Simulation summary

When the insertion of B(OH) into H3Si-SiH2OH is calculated with r2SCAN (PySCF), the reaction energy is -203.99 kJ/mol and the singlet-triplet gap of the attacker is 242.26 kJ/mol.